First-principles data

cubic FeMn$_2$Pt in F$\bar{4}$3m by PBEsol => DOS within ~0.2 eV of E$_F$ 1.203 states/eV per atom, average electron speed at the Fermi level 1.887 10⁵ m/s, electron spin polarization in an energy window around E$_F$ 30.83 %, highest spin magnetic moment among all atomic sites 2.800 μ_B
cubic AsGaNi in F$\bar{4}$3m by PBEsol => volume per atom 15.2 Å³/atom